Computed values

- rhombohedral Bi1 Ge3 Sc8 Te4 in No. 166, neutral Ge-on-Te antisite (site 2 of 2), 32-atom cell: HSE06 mean density of states in a window of roughly ±0.4 eV centred on EF 0.140 states/eV per atom
- cubic Ni1 Sn2 in No. 225: SevenNet-l3i5 (machine-learned potential) bulk modulus B 76 GPa
- trigonal Li1 Na1 Nb2 Se4 in No. 164: r²SCAN mean atomic volume 19 Å³/atom
- trigonal C6 Mo3 Si2 Ti1 in No. 156, N dopant on a C site (site 5 of 6), 1 in 24: GAM (remark: doubtful: it includes the strain energy of another functional's geometry) substitution energy -1.2 eV
- orthorhombic ordered CdS0.5Se0.5 in No. 25, neutral Cd vacancy (site 2 of 6), 32-atom cell, from the pure elements: r²SCAN defect formation energy 4.4 eV
- hexagonal Au1 Bi1 in No. 194: r²SCAN mean atomic volume 26 Å³/atom
- delta-tungsten mononitride in No. 187, As dopant on a N site, 1 in 18: r²SCAN a-axis length 2.898 angstrom, unit-cell parameter c 2.915 angstrom, doped-site bond distance d_avg, averaged over the 6 nearest neighbours 2.411 angstrom, atomic volume change ΔΩ/Ω0 4.077 %
- orthorhombic C4 Si3 Ta1 in No. 38, neutral Ta vacancy, 32-atom cell: r2SCAN+SOC mean density of states in a window of roughly ±0.4 eV centred on EF 0.083 states/eV per atom